Computed values

Q: What does r²SCAN+D3(BJ)-ATM give for the neutral v_Ge defect in hexagonal Rb₂GeF₆ (space group P6₃mc) (36-atom cell) (remark: doubtful: the cell, or its vacuum, may be too small for this result)?
A: The net spin magnetic moment per cell is 4 μ_B and the largest atomic spin magnetic moment is 0.770 μ_B.

Task: estimate the r²SCAN result for the neutral v_Br defect in KHBr₂ (space group P6₃/mmc) (32-atom cell).
Answer: net spin magnetic moment per cell 1 μ_B

Task: estimate the r²SCAN result for the Sb_Te defect in Cd₇S₃Se₂Te₂ (space group Imm2) (1 in 4) (remark: doubtful).
Answer: net spin magnetic moment per cell 0.111 μ_B and largest atomic spin magnetic moment 0.031 μ_B

Task: estimate the GGA-PBEsol result for the Ta_Zr defect in W₂ZrO₈ (space group Pmn2₁) (1 in 4) (remark: doubtful: the moment doesn't fit the electron count, so bands are partly filled on this k-mesh).
Answer: net spin magnetic moment per cell 0.749 μ_B and largest atomic spin magnetic moment 0.140 μ_B

Q: What does TASK give for Nb substituting for In (site 1 of 2) in monoclinic InVO4 (space group C2/m) (25% Nb)?
A: The net spin magnetic moment per cell is 2 μ_B and the largest atomic spin magnetic moment is 0.970 μ_B.

Q: What does r²SCAN+D3(BJ) give for the Al_Se defect in AgSe₂NbO₇ (space group Cmcm) (1 in 8)?
A: The net spin magnetic moment per cell is 1 μ_B and the largest atomic spin magnetic moment is 0.334 μ_B.

Task: estimate the rev-vdW-DF2 result for As substituting for Mo in ZrMo2O8 (space group P-3m1) (25% As).
Answer: net spin magnetic moment per cell 1.003 μ_B and largest atomic spin magnetic moment 0.459 μ_B

Q: What does N12 give for the neutral v_F defect in LuF₃ (space group Pm-3m) (32-atom cell) (remark: doubtful)?
A: The net spin magnetic moment per cell is 0.333 μ_B.

Task: estimate the DFT-LDA result for a neutral Al vacancy in Ga2AlN2P (space group Imm2) (30-atom cell).
Answer: net spin magnetic moment per cell 1 μ_B and largest atomic spin magnetic moment 0.346 μ_B

Task: estimate the r²SCAN+rVV10 result for Bi substituting for Se in wurtzite MgSe (space group P63mc) (1 in 36).
Answer: net spin magnetic moment per cell 1 μ_B and largest atomic spin magnetic moment 0.323 μ_B

Task: estimate the GGA-PBEsol result for Sr substituting for La (site 2 of 2) in La2W2O9 (space group P-1) (1 in 4).
Answer: net spin magnetic moment per cell 1 μ_B and largest atomic spin magnetic moment 0.393 μ_B

Task: estimate the r²SCAN+rVV10 result for the Ge_P defect (site 2 of 2) in Al₅GaN₄P₂ (space group Cm) (1 in 8) (remark: doubtful).
Answer: net spin magnetic moment per cell 0.333 μ_B and largest atomic spin magnetic moment 0.073 μ_B

Q: What does r²SCAN give for the Hg_In defect in pyrochlore In₂Si₂O₇ (1 in 8)?
A: The net spin magnetic moment per cell is 0.999 μ_B and the largest atomic spin magnetic moment is 0.117 μ_B.

Task: estimate the GGA-PBEsol result for the Cr_Nb defect in NbAs₂ (space group C2/m) (6.25% Cr) (remark: doubtful).
Answer: net spin magnetic moment per cell 0.238 μ_B and largest atomic spin magnetic moment 0.162 μ_B

Q: What does r²SCAN+SOC give for a neutral H vacancy in Li2HOCl (space group P4mm) (40-atom cell)?
A: The net spin magnetic moment per cell is 1 μ_B, the largest atomic spin magnetic moment is 0.727 μ_B and the maximum absolute local orbital moment is 0.000 μ_B.

Task: estimate the r²SCAN result for Te substituting for I in CaI2 (space group R-3m) (1 in 24).
Answer: net spin magnetic moment per cell 1 μ_B

Task: estimate the r²SCAN+rVV10 result for the Ga_Al defect (13-fold site) in beta-Al₉Mn₃Si (1 in 18) (remark: doubtful: the moment doesn't fit the electron count, so bands are partly filled on this k-mesh).
Answer: net spin magnetic moment per cell 10.44 μ_B and largest atomic spin magnetic moment 2.009 μ_B

Q: What does GGA-PBEsol give for Ga substituting for Mg (site 3 of 3) in Mg4STe3 (space group Pmn21) (1 in 16)?
A: The net spin magnetic moment per cell is 0.926 μ_B and the largest atomic spin magnetic moment is 0.202 μ_B.

Task: estimate the DFT-LDA result for the neutral v_Cd defect (next to 4 S) in Cd₅S₄Se (space group I-4) (30-atom cell) (remark: doubtful).
Answer: net spin magnetic moment per cell 0.001 μ_B

Q: What does GGA-PBEsol give for vanadium replacing germanium in MgGeAs₂ (space group I-42d) (1 in 8)?
A: The net spin magnetic moment per cell is 1 μ_B and the largest atomic spin magnetic moment is 0.943 μ_B.

Q: What does r²SCAN give for Zn substituting for Sn in Sr2SnO4 (space group P42/ncm) (1 in 4)?
A: The net spin magnetic moment per cell is 1.999 μ_B and the largest atomic spin magnetic moment is 0.378 μ_B.

Task: estimate the mBEEF result for a neutral H vacancy in hexagonal LaH3O3 (space group P63/m) (28-atom cell).
Answer: net spin magnetic moment per cell 1 μ_B and largest atomic spin magnetic moment 0.737 μ_B

Q: What does HSE give for the Ru_Fe defect in NiPtFe₂ (space group I4/mmm) (1 in 16) (remark: doubtful)?
A: The net spin magnetic moment per cell is 57.57 μ_B.

Task: estimate the DFT-LDA result for the neutral v_Al defect (site 1 of 4) in Al₂ScN₃ (space group P3m1) (48-atom cell).
Answer: net spin magnetic moment per cell 1 μ_B and largest atomic spin magnetic moment 0.267 μ_B